Simulation summary

[PBE] BiVN2F2 (Cmmm, no. 65), (010) slab, 3.8 Å thick layer: magnetic moment per atom = 0.17 μB/atom
[vdW-DF-C09] RuCo2 (P-3m1): magnetic moment per atom = 0.91 μB/atom
[r2SCAN] MnFeB2, (100) slab, thickness: approx. 7 Å, indexing: ordered cell: magnetic moment per atom = 1.00 μB/atom
[PBE] CoFe, (100) slab, thickness ≈ 8 Å, Ru substituted for the outermost Fe: magnetic moment per atom = 2.10 μB/atom
[rev-vdW-DF2] β-H2CoO2: magnetic moment per atom = 0.60 μB/atom
[PBE] rutile molybdenum(IV) oxide (P42/mnm, no. 136), (100) slab, 11.7 Å thick layer: magnetic moment per atom = 0.65 μB/atom
[PBEsol] O3-type sodium thiochromite (R-3m, no. 166), (11-20) slab, 8.8 Å thick layer: magnetic moment per atom = 0.75 μB/atom
[PBEsol] PtFe3, (111) slab, thickness ≈ 8 Å, Pd substituted for the outermost Pt: magnetic moment per atom = 2.13 μB/atom
[PBE] FeNi2B3 (C2/m): magnetic moment per atom = 0.11 μB/atom
[vdW-DF] TaVO4 (Cmmm, no. 65), (100) slab, 13.1 Å thick layer: magnetic moment per atom = 0.31 μB/atom
[AM05] L10 NiPd (P4/mmm): magnetic moment per atom = 0.52 μB/atom
[r2SCAN] VNiSi (F-43m, no. 216): magnetic moment per atom = 0.33 μB/atom
[AM05] L21 VNi2Sn: magnetic moment per atom = 0.15 μB/atom
[PBE] B2 iron rhodium (Pm-3m, no. 221): magnetic moment per atom = 2.13 μB/atom; vs experiment: saturation moment per atom = 1.85 μB (CsCl-type, polycrystal, 52.0 at.% Rh; high-temperature ferromagnetic phase, extrapolated to 0 K, magnetization)
[HSEsol] neodymium copper oxide (Nd2CuO4) (I4/mmm, no. 139): magnetic moment per atom = 0.79 μB/atom
[PBEsol] HfMoZrTiO8 (P2): magnetic moment per atom = 0.16 μB/atom